Computed values

crystal & symmetry & functional & remark & result \\
\hline
monoclinic RbSrSbS4 & P21/m, #11 & r2SCAN with spin–orbit coupling & - & valence-band spin-splitting energy 0.00 meV; linear spin-splitting coefficient for holes 0.00 eV Å; SOC-induced conduction-band spin splitting 0.00 meV; spin-splitting strength α in the conduction band 0.00 eV Å \\
rhombohedral Cs2PaU3O12 & R-3m, #166 & r²SCAN & - & spin polarization of the current 100 % \\
tetragonal Y2TiMoO8 & I-4, #82 & r²SCAN & elastically unstable & elastic stiffness C16 -43.7 GPa \\
orthorhombic YCd3 & Cmcm, #63 & r²SCAN & - & average Y Bader charge 1.55 e; average Cd Bader charge -0.52 e \\
tetragonal TaNi14Al & P4/mmm, #123 & r²SCAN & - & ΔEf -0.16 eV/atom \\
rhombohedral La3Pd2Pt7 & R-3m, #166 & r²SCAN & - & mean imaginary dielectric constant ε₂ due to interband transitions at wavelengths of 800 to 2500 nm 38 \\
3R-Pr2Ni7 & - & r²SCAN & - & electronic density of states at the Fermi level N(EF) 0.75 per eV per atom \\
Sc3Zr2Ag & P4/mmm & r²SCAN & - & interband imaginary permittivity ε″ at 0.5 eV 70; interband imaginary permittivity ε″ at 0.75 eV 59; interband imaginary permittivity ε″ at 1 eV 37; interband imaginary permittivity ε″ at 1.25 eV 31; interband imaginary permittivity ε″ at 1.5 eV 20; interband imaginary permittivity ε″ at 2 eV 16 \\
monoclinic Cs2UBr4F2 & C2/m, #12 & r2SCAN+U & - & average volume per atom 34.3 Å^3/atom \\
trigonal Rb2LiMnH6 & P-3m1, #164 & r²SCAN & - & electron occupation of the 4p subshell per rubidium atom 6.0; occupied Rb 4p band centre relative to the VBM -12.11 eV; electron occupation of the 3d subshell per manganese atom 5.8; occupied Mn 3d band centre relative to the VBM -2.44 eV; electron occupation of the 1s subshell per hydrogen atom 1.4; occupied H 1s band centre relative to the VBM -3.67 eV \\
La2IrPdAs2O2 & P-4m2 & r²SCAN & - & electronic density of states at the Fermi level N(EF) 0.44 per eV per atom \\
tetragonal Ni12CuGe3 & P4/mmm, #123 & r²SCAN & - & average volume per atom 11.0 Å^3/atom \\